First-principles data

U₃ReO₁₂ (space group Im3̄m, no. 229) was studied in r²SCAN (remark: doubtful: the cell and its end members may not have kept one structure), where its energy of mixing from UO3 and ReO3 in the Pm-3m structure equals 69.80 meV/atom.